First-principles data

We ran LAK on r2SCAN geometries on an O atom (bonded to 3 In and 1 Zn; 2.75 Å from the defect) at an O vacancy holding one H (charge +1; as H on metal; the missing O was bonded to 1 In, 1 Ga and 1 Zn; nearest metals Ga at 1.8 Å, Zn at 2.0 Å, In at 2.2 Å, In at 3.3 Å and In at 3.7 Å) in non-crystalline In–Ga–Zn oxide with [In]:[Ga]:[Zn] = 10:1:1 (remark: such values missed their lab check; a learned potential made the glass; the structure isn't a minimum in HSE06; the sign means little, as η is near 1) and found that its quadrupole coupling C_Q of ¹⁷O is 1.87 MHz. When the reaction Sn-O + NH3 → Sn-NH2 + H-O of one molecule with one Sn-O bond in non-crystalline SnO<sub>2</sub> (at one 2.01 Å bond picked for a low transition state, with the attacked Sn bonded to 6 O, and the leaving O to 3 Sn at angles of 132° and 138° to the bond) is calculated with PBE0-D3(BJ) on r2SCAN+rVV10 geometries (remark: the same calculation in r2SCAN+rVV10 missed its lab check on reaction energies; a learned potential made the glass; other bonds change too; the search is unsure in glasses with a metal; the attacked bond doesn't fully break), the reaction energy (from the free gas and the empty glass, negative if favourable) is -0.49 eV. When a 3-layer stack of α-In2Se3-type Ga2Se3 (fourfold side up) in AcBbA BaCcB CbAaC stacking (sites lettered from the bottom, anions in capitals) is calculated with rev-vdW-DF2 (remark: not checked against measurements; rough, as the gap is nearly or fully closed; a negative gap means that bands overlap), the calculated band gap is -0.12 eV. We ran transition-state theory on r2SCAN+rVV10 on a single Sn adatom on fully H-passivated 4H-SiC(0001), one H on every outermost Si atom (remark: this method missed its lab check on barriers) and found that its rate per path of hopping in the easiest direction (25 °C) is 1.3e+09 s⁻¹, its rate per path of hopping in the easiest direction (100 °C) is 4.5e+09 s⁻¹ and its rate per path of hopping in the easiest direction (250 °C) is 1.8e+10 s⁻¹. When a free-standing (101) film of 6 cation layers cut from tetragonal (P42/nmc) HfO2 (indexed on a 3.6 × 3.6 × 5.2 Å cell, with 2 H2O taken up on each face, doped with 2 N for O and 1 O vacancy per 45 Å² cell, dopants in the outermost cation layer at the face with the lower vacuum level before doping) is calculated with r2SCAN+rVV10 (remark: not checked against measurements; the doped film is only metastable), the shortest distance from N to O vacancy is 3.48 Å, the shortest distance from N to N is 3.86 Å, the shortest distance from O vacancy to N is 2.82 Å and the mean change in the bond vectors far from the dopants is 0.15 Å. When the gas-phase protolysis Pt(CH3)2(NH2)Cp + NH3 → Pt(CH3)(NH2)2Cp + CH4 is calculated with ωB97M-V//ωB97X-D3(BJ), the Eckart tunneling factor at the highest transition state (100 °C) is 5.1, the Eckart tunneling factor at the highest transition state (200 °C) is 2.4, the Eckart tunneling factor at the highest transition state (300 °C) is 1.8 and the Eckart tunneling factor at the highest transition state (400 °C) is 1.5. When Cd on Mo's site in 2H-MoTe2 [P63/mmc] is calculated with DD-RSH-CAM (remark: this charge state isn't settled), the distance from the Cd atom to its nearest neighbour, Te (charge +2) is 2.84 Å, the displacement of the Cd atom from the lattice site (charge +2) is 0.42 Å, the distance from the Cd atom to its nearest neighbour, Te (charge +1) is 2.84 Å, the displacement of the Cd atom from the lattice site (charge +1) is 0.44 Å, the distance from the Cd atom to its nearest neighbour, Te (charge 0) is 2.86 Å and the displacement of the Cd atom from the lattice site (charge 0) is 0.32 Å. We ran r2SCAN ΔSCF on r2SCAN+rVV10 geometries on a surface Mo atom (bonded to 10 Mo, and to 2 C of the adsorbate; 0.1 Å above the adsorbate-free surface's top heavy atom; one of 2 alike) beside intact adsorbed Ru(EtCp)2 on clean Mo(110) (coverage 0.89 per nm²) (remark: its lab check passed, but had no case like this; partly dissociated, with a bond stretched by over 18%) and found that its core-level Mo 3d5/2 binding energy (from the Fermi level, calibrated to one measured line) is 227.70 eV, its core-level Mo 3d5/2 binding-energy shift (relative to the substrate's own line) is -0.19 eV, its initial-state part of the Mo 3d5/2 shift (relative to the substrate's own line) is -0.10 eV and its final-state (screening) part of the Mo 3d5/2 shift (relative to the substrate's own line) is -0.09 eV. When a Ga vacancy with added 2 H near the interface of Al<sub>2</sub>O<sub>3</sub> on GaN(0001) (3.4 Å into the GaN from interface 1, the Ga face, (0001), of GaN against Al2O3) is calculated with HISS (remark: one site in one model; includes a wider rearrangement of the stack; an unsure charge correction; the same calculation in HSE06 missed its lab check), the transition level above valence band of GaN (+5/+3) is 0.67 eV. We ran PBE0-D3(BJ)//ωB97X-D3(BJ) on the gas-phase dissociative electron attachment e⁻ + V(tBu)Cl3 → V(tBu)Cl2⁻ (rearranged) + Cl (remark: not checked against measurements) and found that its thermochemical threshold energy at 0 K is 1.48 eV. When gaseous ZrCl4(NMe3) (name: tetrachloro(trimethylamine)zirconium) is calculated with G0W0@ωB97X-D3(BJ)//ωB97X-D3(BJ) (remark: not checked against measurements), the binding energy of occupied level 13 (counted from the highest, with levels of like energy grouped) is 21.0 eV, the binding energy of occupied level 14 (counted from the highest, with levels of like energy grouped) is 23.9 eV, the binding energy of occupied level 15 (counted from the highest, with levels of like energy grouped) is 24.0 eV, the binding energy of occupied level 16 (counted from the highest, with levels of like energy grouped) is 24.4 eV, the binding energy of occupied level 17 (counted from the highest, with levels of like energy grouped) is 29.9 eV and the binding energy of occupied level 18 (counted from the highest, with levels of like energy grouped) is 38.4 eV. When the reaction O-SbCl2* + H2S → O-SbCl(SH)* + HCl (co-reactant's ligand exchange; following O-H* + SbCl3 → O-SbCl2* + HCl; the grafted Sb is bonded to one O of the surface) on α-cristobalite SiO2(101) with 4.9 single silanols per nm² (1.63 nm² cell) is calculated with ωB97M-V//r2SCAN+rVV10 with a CCSD(T) cluster correction (remark: r2SCAN+rVV10 missed its lab check on barriers; a higher saddle may lie on the way), the activation barrier (from the adsorbed state) is 0.94 eV, the transition-state energy (relative to the separated reactants) is 0.50 eV, the reverse barrier (from the adsorbed products) is 0.29 eV and the overall barrier (largest rise from any state to a later one, desorption included) is 0.94 eV. We ran r2SCAN+rVV10 on Sr-doped antipolar orthorhombic Pbca HfO<sub>2</sub> with 6.25% Sr on the cation sites and 3.12% charge-compensating O vacancies on the O sites (clamped to the polar phase's (001) plane at +2% biaxial strain, in its own lowest orientation, one quasi-random Hf30Sr2O62 cell) and found that its effective coordination number of Sr is 7.3, its mean bond length of Sr is 2.543 Å, its effective coordination number of Hf is 6.5, its mean bond length of Hf is 2.131 Å, its effective coordination number of O is 3.2 and its mean bond length of O is 2.132 Å. When the formation of MoI<sub>2</sub>* and NH<sub>3</sub>* from Mo(NH<sub>3</sub>)I<sub>2</sub>* on the Mo/N-terminated (001) facet of β-phase Mo<sub>2</sub>N is calculated with harmonic transition-state theory on r2SCAN+rVV10//rev-vdW-DF2 (remark: the same calculation in rev-vdW-DF2 missed its lab check on barriers; the program warned about an electronic state; the barrier may be far too high, as the path may not begin at the reactant's lowest pose), the log10 of the backward rate constant in s⁻¹ (300 °C, per site at unit coverages) is 6.5. We ran rev-vdW-DF2//r2SCAN+rVV10 on the reaction Al* + F* + CH4(g) → Al(CH3)* + HF(g) at a top Al atom (originally bonded to 3 F and 3 O) on fluorine-passivated α-Al<sub>2</sub>O<sub>3</sub>(0001) with 10.2 fluorine atoms per nm² (in a rebuilt form of the surface, 1.37 nm² cell) (remark: not checked against measurements; a state may be metastable; the surface has many rebuilt forms, and lower ones may exist) and found that its reaction energy of the ligand's uptake is 1.84 eV. When S migration (outward) at CoSi<sub>2</sub>(111) (Si termination) (2.0 S atoms/nm², from its most stable site 2.58 to 5.16 Å deep to that up to 2.58 Å deep) is calculated with RPBE on rescaled rev-vdW-DF2 geometries (remark: not checked against measurements; the thin clean slab is slightly more stable with its upper planes slid; metastable, as a structure with a displaced host atom lies over 1 eV lower; the saddle leads to a state with a displaced host atom; not the effective barrier, as the route passes a lower minimum that would trap the atom), the energy of the saddle point relative to the starting site (without zero-point energy) is 0.18 eV. We ran r2SCAN on HSE06 geometries on Ca<sub>Ga</sub> in wurtzite gallium nitride (charge +1, spin 1, about Cs symmetry, nucleus: N with 4 Ga at 1.93 to 1.96 Å, 2.91 Å from the atom with the most spin, mean of 2 alike) and found that its quadrupole coupling eQVzz/h of ¹⁴N is 0.36 MHz and its net spin on the atom (in its Voronoi cell) is 0.066 electrons. We ran hybrid DFT (HSE06) on polar orthorhombic (Pca21) ZrO<sub>2</sub> with Mg on 6.25% of the cation sites and Mo on 6.25% of the cation sites (stress-free, one quasi-random Zr28Mg2Mo2O64 cell) and found that its mean static permittivity (at fixed strain) is 28.0, its static permittivity along the long axis a (at fixed strain) is 21.2, its static permittivity along b (at fixed strain) is 29.5 and its static permittivity along the polar axis c (at fixed strain) is 33.3. When adsorbed IrF<sub>6</sub> on IrAl(110) (mixed Al/Ir termination, CH<sub>3</sub>CH(CH<sub>2</sub>)CH<sub>3</sub> precoverage 2.9 nm⁻²) (1.02 nm² cell) is calculated with optB88-vdW//rev-vdW-DF2 (remark: the same calculation in rev-vdW-DF2 missed its lab check on clean surfaces), the adsorption energy (negative if bound) is -5.71 eV. When an ordered monolayer of the amine C4H11N (R-NH2 → RNH2*, R = butyl) on clean (110) facet of RuAl (5.32 molecules per nm², 2 per cell) is calculated with r2SCAN+rVV10 on rev-vdW-DF2 geometries (remark: this kind of calculation missed its lab check; r2SCAN+rVV10's magnetism here may be an artefact; such changes were mostly too negative; its size may be too small, as electrons may leak into the layer), the change in work function on coating is -3.22 eV. We ran r2SCAN on HSE06 geometries on the (Se<sub>Si</sub>–Cl<sub>i</sub>) defect complex in diamond cubic silicon (charge 0, spin 1/2, about Cs symmetry, nucleus: Se with 3 Si at 2.41 to 2.47 Å and 1 Cl at 2.69 Å, part of the defect, 2.46 Å from the atom with the most spin) (remark: probably depends on the cell's size; sensitive to the k-mesh) and found that its net spin on the atom (in its Voronoi cell) is 0.034 electrons. When the band of the bend of OH bonded to Ga (mixed with the bend of OH bonded to two Zn; one mode per cell) at the reacting site before the step O-AlCl2* + H2O → O-AlCl(OH)* + HCl (earlier: AlCl3 monomer binds at O-H and loses Cl as HCl) on amorphous InGaZnO<sub>4</sub> surface with 6.9 OH groups per nm² (1.2 nm² cell) is calculated with r2SCAN+rVV10 (remark: such values missed their lab check in r2SCAN+rVV10; one small patch, and a learned potential made the glass), the harmonic wavenumber is 819 cm-1. When the (Hf<sub>Ga</sub>–Zn<sub>Ga</sub>) defect complex in beta-gallium oxide [C2/m, no. 12] (charge +1, spin 1/2, on the Ga site with 4 O at a mean 1.84 Å and the Ga site with 6 O at a mean 2.00 Å, about C1 symmetry, nucleus: Ga with 6 O at 1.92 to 2.06 Å, 2.02 Å from the atom with the most spin) is calculated with hybrid DFT (HSE06) (remark: the isotropic part lacks core polarization), the isotropic ⁶⁹Ga hyperfine coupling a is -48.6 MHz and the axial ⁶⁹Ga hyperfine coupling b (A∥ = a + 2b) is -0.15 MHz. We ran r2SCAN+rVV10 on a shorted capacitor of polar (Pca21) ZrO2 (001) on Ti-ended TiN(111) and under Mo(110) (8 cation planes thick, rock-salt TiN and bcc Mo strained to fit the film, abrupt single-domain model, polarization counted from cubic fluorite, polarized away from the top interface, planes counted from the interface that the polarization points away from) (remark: not checked against measurements) and found that its out-of-plane polar cation-anion offset in cation plane 2 is 0.20 Å, its out-of-plane polar cation-anion offset in cation plane 3 is 0.22 Å, its out-of-plane polar cation-anion offset in cation plane 4 is 0.22 Å, its out-of-plane polar cation-anion offset in cation plane 5 is 0.23 Å, its out-of-plane polar cation-anion offset in cation plane 6 is 0.22 Å and its out-of-plane polar cation-anion offset in cation plane 7 is 0.21 Å. We ran rev-vdW-DF2 on the reaction Ni(iPr-dad)2* → Ni(iPr-dad)* + iPr-dad* on Al/Ni-terminated NiAl(110) precovered with 21.9 Ni per nm² (1.64 nm² cell, iPr-dad: 1,4-diisopropyl-1,4-diazabutadiene) (remark: this method missed its lab check on clean surfaces' barriers; the barrier may be far too high, as the path may not begin at the reactant's lowest pose; the program warned about an electronic state; DFT didn't follow the whole path; it binds differently on the clean surface; the clean surface's value is doubtful) and found that its energy of the transition state less that on the clean surface, both relative to the gas is -1.42 eV. When SiHI<sub>2</sub> on Co/Si-terminated CoSi(100) with 13.7 preadsorbed Si atoms per nm² (1.17 nm² cell) is calculated with optB88-vdW//rev-vdW-DF2 (remark: the same calculation in rev-vdW-DF2 missed its lab check on clean surfaces), the formation energy (against HI(g), SiH4(g) and H2(g)) is -2.63 eV and the change in adsorption energy from the clean surface (positive if weaker) is 1.03 eV. We ran hybrid DFT (HSE06) on Cd<sub>Al</sub> in InAlP<sub>2</sub> [P-4m2, no. 115] (remark: not checked against measurements) and found that its highest stable charge is 0.00 e and its lowest stable charge is -1 e. When the gas-phase protolysis GeCl3I + HI → GeCl2I2 + HCl is calculated with PBE0-D3(BJ)//ωB97X-D3(BJ) (remark: the same calculation in ωB97M-V missed its lab check on activation energies), the activation enthalpy at 298 K (from separated reactants, singlet path) is 114.3 kJ/mol. When a Zn atom (with a share of the trapped electrons; neighbours O at 1.93, 1.98 and 2.08 Å; nearest metal Zn at 2.43 Å; 1.8 Å from the defect) at an O vacancy (charge 0; the missing O was bonded to 1 Ga and 3 Zn; nearest metals Zn at 1.4 Å, Zn at 1.8 Å, Zn at 1.8 Å, Ga at 3.2 Å and Zn at 3.2 Å) in amorphous GaZnO_x (Ga/Zn = 1/2) is calculated with DFT (r2SCAN) (remark: such values missed their lab check; a learned potential made the glass; includes a lasting rearrangement of the glass), the quadrupole coupling C_Q of ⁶⁷Zn is 22.1 MHz and the field-gradient asymmetry η is 0.74. When one monolayer of SnGeS<sub>2</sub> in the SnS structure type, oriented with Ge,S above and Sn,S below (in a form that is relaxed from a start with the two planes slid opposite ways, and the metals close together between the chalcogens, on the polar form's lattice) is calculated with DFT-LDA (remark: not checked against measurements), the energy relative to the polar form is 256.87 meV per 4-atom cell. We ran DFT-LDA on titanium-doped HfO<sub>2</sub>, monoclinic P21/c polymorph, 12.5% cation-site doping (clamped to the polar phase's (001) plane at +2% biaxial strain, in its own lowest orientation, one quasi-random Hf28Ti4O64 cell) (remark: not checked against measurements) and found that its energy relative to the polar Pca21 film is -85.4 meV per formula unit. When the (Mg<sub>Ti</sub>–v<sub>O</sub>) defect complex in rutile titanium dioxide (charge -1, spin 1/2, about C1 symmetry, nucleus: Ti with 6 O at 1.97 to 2.05 Å, with the most spin) is calculated with hybrid DFT (HSE06) (remark: not checked against measurements), the quadrupole coupling eQVzz/h of ⁴⁷Ti is 32.0 MHz and the field-gradient asymmetry η is 0.03.